## CaMn2SnO6 [R3], at 600 K
r²SCAN+U results
upper cut-off frequency enclosing 50% of the integrated spectral thermal conductivity κ(ω): 68 cm⁻¹
upper cut-off frequency enclosing 90% of the integrated spectral thermal conductivity κ(ω): 173 cm⁻¹

## Na3SbO4 [P2/c], at 600 K
r²SCAN results
upper cut-off frequency enclosing 50% of the integrated spectral thermal conductivity κ(ω): 64 cm⁻¹
upper cut-off frequency enclosing 90% of the integrated spectral thermal conductivity κ(ω): 461 cm⁻¹

## pyrite FeS2 [Pa-3], at 300 K
r²SCAN results
upper cut-off frequency enclosing 50% of the integrated spectral thermal conductivity κ(ω): 174 cm⁻¹
upper cut-off frequency enclosing 90% of the integrated spectral thermal conductivity κ(ω): 308 cm⁻¹

## Sr2FeGaO5 [Cmc21], at 300 K
r²SCAN+U results
upper cut-off frequency enclosing 50% of the integrated spectral thermal conductivity κ(ω): 57 cm⁻¹
upper cut-off frequency enclosing 90% of the integrated spectral thermal conductivity κ(ω): 200 cm⁻¹

## Ca2TeO5 [C2/c], at 300 K
r²SCAN results
upper cut-off frequency enclosing 50% of the integrated spectral thermal conductivity κ(ω): 77 cm⁻¹
upper cut-off frequency enclosing 90% of the integrated spectral thermal conductivity κ(ω): 245 cm⁻¹

## SrSb2O6 [P63/mcm], at 300 K
r²SCAN results
upper cut-off frequency enclosing 50% of the integrated spectral thermal conductivity κ(ω): 68 cm⁻¹
upper cut-off frequency enclosing 90% of the integrated spectral thermal conductivity κ(ω): 249 cm⁻¹

## Ca2Sb [I4/mmm], at 300 K
r²SCAN+rVV10 results
upper cut-off frequency enclosing 50% of the integrated spectral thermal conductivity κ(ω): 61 cm⁻¹
upper cut-off frequency enclosing 90% of the integrated spectral thermal conductivity κ(ω): 166 cm⁻¹

## B4TeO8 [C2/c], at 300 K
r²SCAN results
upper cut-off frequency enclosing 50% of the integrated spectral thermal conductivity κ(ω): 90 cm⁻¹
upper cut-off frequency enclosing 90% of the integrated spectral thermal conductivity κ(ω): 354 cm⁻¹

## BaB4O7 [Pmn21], at 600 K
r²SCAN results
upper cut-off frequency enclosing 50% of the integrated spectral thermal conductivity κ(ω): 79 cm⁻¹
upper cut-off frequency enclosing 90% of the integrated spectral thermal conductivity κ(ω): 443 cm⁻¹

## Mn3B7O13F [R3c], at 600 K
r²SCAN+U results
upper cut-off frequency enclosing 50% of the integrated spectral thermal conductivity κ(ω): 78 cm⁻¹
upper cut-off frequency enclosing 90% of the integrated spectral thermal conductivity κ(ω): 307 cm⁻¹

## SrO2 [C2/c], at 300 K
r²SCAN results
upper cut-off frequency enclosing 50% of the integrated spectral thermal conductivity κ(ω): 73 cm⁻¹
upper cut-off frequency enclosing 90% of the integrated spectral thermal conductivity κ(ω): 167 cm⁻¹

## Li2BaBe4O6 [P4/ncc], at 300 K
r²SCAN results
upper cut-off frequency enclosing 50% of the integrated spectral thermal conductivity κ(ω): 70 cm⁻¹
upper cut-off frequency enclosing 90% of the integrated spectral thermal conductivity κ(ω): 321 cm⁻¹

## Ca2GaAlO5 [Ima2], at 600 K
r²SCAN results
upper cut-off frequency enclosing 50% of the integrated spectral thermal conductivity κ(ω): 76 cm⁻¹
upper cut-off frequency enclosing 90% of the integrated spectral thermal conductivity κ(ω): 457 cm⁻¹

## MgInVO4 [P4122], at 600 K
r²SCAN+U results
upper cut-off frequency enclosing 50% of the integrated spectral thermal conductivity κ(ω): 70 cm⁻¹
upper cut-off frequency enclosing 90% of the integrated spectral thermal conductivity κ(ω): 199 cm⁻¹

## Na2CuP [Cmcm], at 300 K
r²SCAN results
upper cut-off frequency enclosing 50% of the integrated spectral thermal conductivity κ(ω): 67 cm⁻¹
upper cut-off frequency enclosing 90% of the integrated spectral thermal conductivity κ(ω): 153 cm⁻¹

## Hf2ON2 [I4/mmm], at 300 K
r²SCAN results
upper cut-off frequency enclosing 50% of the integrated spectral thermal conductivity κ(ω): 57 cm⁻¹
upper cut-off frequency enclosing 90% of the integrated spectral thermal conductivity κ(ω): 213 cm⁻¹

## Ga2SiS [I-42d], at 300 K
r²SCAN results
upper cut-off frequency enclosing 50% of the integrated spectral thermal conductivity κ(ω): 46 cm⁻¹
upper cut-off frequency enclosing 90% of the integrated spectral thermal conductivity κ(ω): 109 cm⁻¹

## HfTi2Ni3PdAs4 [Pm], at 300 K
r²SCAN results
upper cut-off frequency enclosing 50% of the integrated spectral thermal conductivity κ(ω): 46 cm⁻¹
upper cut-off frequency enclosing 90% of the integrated spectral thermal conductivity κ(ω): 93 cm⁻¹

## YCrTeO6 [P-31c], at 600 K
r²SCAN+U results
upper cut-off frequency enclosing 50% of the integrated spectral thermal conductivity κ(ω): 78 cm⁻¹
upper cut-off frequency enclosing 90% of the integrated spectral thermal conductivity κ(ω): 218 cm⁻¹

## Ga3AsSe3 [Cm], at 300 K
r²SCAN+rVV10 results
upper cut-off frequency enclosing 50% of the integrated spectral thermal conductivity κ(ω): 48 cm⁻¹
upper cut-off frequency enclosing 90% of the integrated spectral thermal conductivity κ(ω): 94 cm⁻¹

## Mn3TiS6 [R3], at 300 K
r²SCAN results
upper cut-off frequency enclosing 50% of the integrated spectral thermal conductivity κ(ω): 58 cm⁻¹
upper cut-off frequency enclosing 90% of the integrated spectral thermal conductivity κ(ω): 141 cm⁻¹

## MgCoFe4O8 [R3m], at 600 K
r²SCAN+U results
upper cut-off frequency enclosing 50% of the integrated spectral thermal conductivity κ(ω): 73 cm⁻¹
upper cut-off frequency enclosing 90% of the integrated spectral thermal conductivity κ(ω): 175 cm⁻¹

## LiAlGe [F-43m], at 600 K
r²SCAN results
upper cut-off frequency enclosing 50% of the integrated spectral thermal conductivity κ(ω): 68 cm⁻¹
upper cut-off frequency enclosing 90% of the integrated spectral thermal conductivity κ(ω): 152 cm⁻¹

## Y6MnSn2S14 [P3], at 300 K
r²SCAN results
upper cut-off frequency enclosing 50% of the integrated spectral thermal conductivity κ(ω): 38 cm⁻¹
upper cut-off frequency enclosing 90% of the integrated spectral thermal conductivity κ(ω): 105 cm⁻¹

## Ce3ZnAlS7 [P63], at 300 K
r²SCAN results
upper cut-off frequency enclosing 50% of the integrated spectral thermal conductivity κ(ω): 36 cm⁻¹
upper cut-off frequency enclosing 90% of the integrated spectral thermal conductivity κ(ω): 95 cm⁻¹

## γ''-NbNi3, at 600 K
r²SCAN results
upper cut-off frequency enclosing 50% of the integrated spectral thermal conductivity κ(ω): 141 cm⁻¹
upper cut-off frequency enclosing 90% of the integrated spectral thermal conductivity κ(ω): 206 cm⁻¹

## Zn5Al2S8 [I-4m2], at 300 K
r²SCAN results
upper cut-off frequency enclosing 50% of the integrated spectral thermal conductivity κ(ω): 45 cm⁻¹
upper cut-off frequency enclosing 90% of the integrated spectral thermal conductivity κ(ω): 87 cm⁻¹

## Ba(IO3)2 [C2/c], at 300 K
r²SCAN results
upper cut-off frequency enclosing 50% of the integrated spectral thermal conductivity κ(ω): 37 cm⁻¹
upper cut-off frequency enclosing 90% of the integrated spectral thermal conductivity κ(ω): 151 cm⁻¹

## Cr2ZrS4 [C2/m], at 600 K
r²SCAN results
upper cut-off frequency enclosing 50% of the integrated spectral thermal conductivity κ(ω): 65 cm⁻¹
upper cut-off frequency enclosing 90% of the integrated spectral thermal conductivity κ(ω): 150 cm⁻¹

## La3(BO3)S3 [P-1], at 600 K
r²SCAN results
upper cut-off frequency enclosing 50% of the integrated spectral thermal conductivity κ(ω): 45 cm⁻¹
upper cut-off frequency enclosing 90% of the integrated spectral thermal conductivity κ(ω): 118 cm⁻¹

## MgAsS3 [C2/m], at 600 K
r²SCAN+rVV10 results
upper cut-off frequency enclosing 50% of the integrated spectral thermal conductivity κ(ω): 51 cm⁻¹
upper cut-off frequency enclosing 90% of the integrated spectral thermal conductivity κ(ω): 134 cm⁻¹

## Ho3Cu3Sb4 [I-43d], at 600 K
r²SCAN results
upper cut-off frequency enclosing 50% of the integrated spectral thermal conductivity κ(ω): 33 cm⁻¹
upper cut-off frequency enclosing 90% of the integrated spectral thermal conductivity κ(ω): 107 cm⁻¹